Computed values

[r2SCAN] IrP3O9(001) surface [P-1], top layer a half-occupied layer of Ir, then O, from the bulk band edges: ionization potential = 6.8 eV
[r2SCAN] Ti4N(201) surface [Cmmm], top layer Ti, then Ti2N: tensile surface stress averaged over directions = 1.4 N/m
[HSE06] 2H-molybdenum disulfide, Se_{S}-C_{S} associate (remark: C_S–Se_S(-1) has its parts in two layers): binding energy (positive if they attract) (C_S(-1) + Se_S(0) → C_S–Se_S(-1)) = 0.02 eV
[r2SCAN] CaMg2As2 [P-3m1], (0001) surface, ending in Mg over As: surface energy = 0.7 J/m²